{"compound": "D022 TaAl3", "space_group": "I4/mmm", "system": "Be substituting for Al (site 1 of 2), 6.67% Be", "method": "vdW-DF3-opt2", "mean density of states in a window of roughly ±0.4 eV centred on E_F [states/eV per atom]": 0.222}
{"compound": "T1-Mo5Si3", "system": "Mo-site vanadium (6-fold site), 10% V", "method": "r²SCAN+rVV10", "mean density of states in a window of roughly ±0.4 eV centred on E_F [states/eV per atom]": 0.570}
{"compound": "Mg4Ag3Ga", "space_group": "#123", "method": "r²SCAN+rVV10", "V/N [Å³/atom]": 17.9}
{"compound": "Ti2Ta", "space_group": "#11", "system": "Ti-site Nb (site 1 of 8), 1 in 32", "method": "r²SCAN+SOC", "remark": "doubtful: it includes the strain energy of another functional's geometry", "ΔE_sub [eV]": -0.03}
{"compound": "Mn2Fe(100) surface", "space_group": "#12", "system": "4.3 Å film", "method": "r²SCAN", "remark": "doubtful: it includes the strain energy of another functional's geometry", "surface energy [J/m2]": 3.57}
{"compound": "WPt6Ni", "space_group": "#123", "system": "neutral Pt vacancy (next to 8 Pt and 4 W), 32-atom cell", "method": "PBEsol+DMFT", "largest lasting magnetic moment of any d shell in the paramagnetic regime [μB]": 0.648, "largest instantaneous d-electron local moment [μB]": 1.036}
{"compound": "Pt5Pd2Zn", "space_group": "#55", "method": "r²SCAN", "mean density of states in a window of roughly ±0.4 eV centred on E_F [states/eV per atom]": 1.042}
{"compound": "HfNb3C4", "space_group": "#65", "system": "Nb-site Sc (site 1 of 2), 1 in 12", "method": "HSE", "ΔE_sub [eV]": -0.38}
{"compound": "Fe2CoAl(110) surface", "space_group": "#216", "system": "6.0 Å film", "method": "HISS", "remark": "doubtful: the cells may be in different spin or electronic states, so their differences needn't come from the stated change", "WF [eV]": 4.74}
{"compound": "antiperovskite Ca3TlN", "system": "neutral antisite Ca on the Tl sublattice, 40-atom cell", "method": "GGA-PBEsol", "remark": "doubtful", "mean density of states in a window of roughly ±0.4 eV centred on E_F [states/eV per atom]": 0.629}
{"compound": "InGaZnO4", "space_group": "#160", "system": "In-site Be, 1 in 4", "method": "TASK", "remark": "doubtful", "total spin moment per cell [μB]": 0.888, "maximum atom-resolved spin moment [μB]": 0.125}
{"compound": "Cu2CdGeSTe3", "space_group": "Cm", "system": "(010) surface, 12.7 Å film", "method": "r²SCAN", "VBM depth below vacuum [eV]": 5.14}
{"compound": "Y2ZrAs3(110) surface", "space_group": "#139", "system": "11.2 Å film", "method": "GGA-PBEsol", "mean density of states in a window of roughly ±0.2 eV centred on E_F [states/eV per atom]": 0.277}
{"compound": "BaMg2Ag2Ga2", "space_group": "R-3m", "system": "In substituting for Ga, 1 in 8", "method": "GGA-PBEsol", "mean density of states in a window of roughly ±0.4 eV centred on E_F [states/eV per atom]": 0.527}
{"compound": "Hg3TeSe2", "space_group": "Cmc21", "method": "PET-OMAD-S (machine-learned potential)", "Debye temperature Θ_D from the average sound velocity [K]": 133.4}
{"compound": "In2AlF6", "space_group": "C2/m", "system": "(010) surface, 7.2 Å film", "method": "r²SCAN+D4", "mean density of states in a window of roughly ±0.2 eV centred on E_F [states/eV per atom]": 0.052}
{"compound": "PtAl4Ga", "space_group": "#123", "method": "r²SCAN", "mean density of states in a window of roughly ±0.4 eV centred on E_F [states/eV per atom]": 0.251}
{"compound": "HgBi2", "space_group": "P-3m1", "system": "(10-10) surface, 7.8 Å film", "method": "GGA-PBEsol", "remark": "doubtful", "mean density of states in a window of roughly ±0.2 eV centred on E_F [states/eV per atom]": 0.391}
{"compound": "Ti4Zn", "space_group": "#139", "system": "Ti-site Ta (next to 12 Ti), 1 in 20", "method": "OFR2", "mean density of states in a window of roughly ±0.4 eV centred on E_F [states/eV per atom]": 1.206}
{"compound": "Ni10Si2SeS3", "space_group": "#38", "method": "rev-vdW-DF2", "V/N [Å³/atom]": 13.4}
{"compound": "alpha-Sr2VO4(001) surface", "system": "6.3 Å film", "method": "rev-vdW-DF2", "remark": "doubtful: differences from other cells or methods may come from unequal k-meshes, smearings or other settings", "net magnetization [μB/atom]": 0.10}
{"compound": "MgGaAs(100) surface", "space_group": "#5", "system": "3.7 Å film", "method": "HSE", "surface energy [J/m2]": 0.47}
{"compound": "LaNi4Zn8", "space_group": "#12", "system": "Zn-site Cu (10-fold site), 1 in 16", "method": "vdW-DF2", "mean density of states in a window of roughly ±0.4 eV centred on E_F [states/eV per atom]": 0.544}
{"compound": "CdSn4Te5", "space_group": "#139", "system": "neutral Te vacancy (next to 1 Cd and 5 Sn), 50-atom cell", "method": "r²SCAN+SOC", "mean density of states in a window of roughly ±0.4 eV centred on E_F [states/eV per atom]": 0.181}
{"compound": "PdTe", "space_group": "#160", "method": "LDA", "mean density of states in a window of roughly ±0.4 eV centred on E_F [states/eV per atom]": 0.483}
{"compound": "CsSrF3", "space_group": "#127", "system": "neutral antisite Sr on the Cs sublattice, 40-atom cell", "method": "HSE", "calculated largest E_g near the Fermi energy [eV]": 7.774, "calculated energy of the lowest unoccupied state relative to the highest occupied state [eV]": 0.000}
{"compound": "LiH4PCO3", "space_group": "P21/c", "method": "HSE06+D3", "calculated electronic band gap [eV]": 7.64}
{"compound": "YRh2Pt", "space_group": "C2/m", "system": "neutral Y vacancy (16-fold site), 36-atom cell, from the pure elements", "method": "GGA-PBEsol", "defect formation energy [eV]": 4.77}
{"compound": "FeCo4Ni4(001) surface", "space_group": "#139", "system": "3.5 Å film", "method": "GGA-PBEsol", "net magnetization [μB/atom]": 1.44}
{"compound": "V12MnAl3", "space_group": "#47", "system": "neutral Al vacancy (site 2 of 2), 32-atom cell, from the pure elements", "method": "r²SCAN+rVV10", "defect formation energy [eV]": 4.06}
{"compound": "Ca2IrPdZn(100) surface", "space_group": "#44", "system": "8.3 Å film", "method": "r²SCAN", "WF [eV]": 3.19}
{"compound": "Pd3Te4", "space_group": "#12", "system": "Te-site Se (4-fold site), 1 in 16", "method": "r²SCAN", "ΔE_sub [eV]": 0.14}